First-principles data

Within r2SCAN, Gd on Nb's site in ferroelectric LiNbO3 (space group R3c) is found to have a Bader charge of the Gd atom in charge state +4 of 2.25 e, a Bader charge of the Gd atom in charge state +2 of 2.21 e and a Bader charge of the Gd atom in charge state -2 of 2.19 e.